Simulation summary

| Crystal | Symmetry | Case | Functional | Remark | Result |
|---|---|---|---|---|---|
| NbPd6Cu | Amm2 | +2% biaxial strain in the (010) plane | r2SCAN | - | N(E) within ~0.4 eV of EF 0.699 states/eV per atom; strain-induced change in total energy 11.32 meV per atom; average in-plane normal stress (+ tensile, − compressive) 5.952 GPa |
| C20H20AsF6O4S12 | P-1 | at 1 gigapascals | PBEsol+D3(BJ) | - | N(E) within ~0.4 eV of EF 0.069 states/eV per atom |
| intermetallic Zr4Ti4Ag3Hg | I4mm | - | PBEsol | - | N(E) within ~0.4 eV of EF 0.900 states/eV per atom |
| ordered WPtS3Te0.5Se0.5 | Cm | - | PBEsol | - | N(E) within ~0.4 eV of EF 0.355 states/eV per atom |
| SrCd6ZnAg3 | Amm2 | at 4 GPa | r2SCAN | - | N(E) within ~0.4 eV of EF 0.372 states/eV per atom |
| zirconium tungsten oxide (ZrWO4) | I41/amd | - | PBEsol | - | N(E) within ~0.4 eV of EF 0.662 states/eV per atom; G_Hill 97.27 GPa; isotropic Young's modulus in the Voigt–Reuss–Hill (VRH) scheme 262.2 GPa; Poisson's ratio (Hill) 0.348; longitudinal sound velocity vl (polycrystalline) 6.753 km s⁻¹; aggregate shear-wave velocity VS 3.262 km s⁻¹ |
| silver copper bromide (Ag3CuBr8) | R-3m | - | r2SCAN | - | N(E) within ~0.4 eV of EF 0.876 states/eV per atom |
| CrAs2 | Pnnm | spins up-down-up-down | TM | - | N(E) within ~0.4 eV of EF 0.411 states/eV per atom; maximum site-projected spin moment 1.811 μ_B; magnetic energy difference ΔE vs. the FM-start calculation 67.74 meV per Cr atom |
| intermetallic NbMn2Ga | Fm-3m | opposite spins on successive (001) layers | PBEsol | - | N(E) within ~0.4 eV of EF 1.377 states/eV per atom; maximum site-projected spin moment 0.000 μ_B; energy referenced to the solution from a ferromagnetic initial guess 108.6 meV per Mn atom |
| hafnium aluminum gallium nitride (Hf6AlGa2N3) | C2/m | - | GAM | - | N(E) within ~0.4 eV of EF 0.357 states/eV per atom |
| tantalum gallium fluoride (TaGaF3) | Pm-3m | same cell size and shape as VGaF3 | HSE06 | doubtful: a missing or small moment may come from starting with too little spin, or none | N(E) within ~0.4 eV of EF 0.815 states/eV per atom |
| scandium cobalt carbide (ScCoC) | P42/mmc | opposite spins on successive (110) layers | r2SCAN | - | N(E) within ~0.4 eV of EF 0.429 states/eV per atom |
| intermetallic MnCr3Pt12 | Im-3m | - | optB88-vdW | - | N(E) within ~0.4 eV of EF 1.100 states/eV per atom; spin polarization ratio near the Fermi energy 54.32 %; maximum site-projected spin moment 3.714 μ_B |
| yttrium telluride (Y8Te3) | C2/m | - | PBEsol | - | N(E) within ~0.4 eV of EF 1.072 states/eV per atom |
| hafnium telluride (HfTe5) | Cmcm | same cell size and shape as CrTe5 | PBEsol | - | N(E) within ~0.4 eV of EF 0.188 states/eV per atom |
| intermetallic Ta6HgAu | P4/mmm | - | r2SCAN | - | N(E) within ~0.4 eV of EF 0.765 states/eV per atom |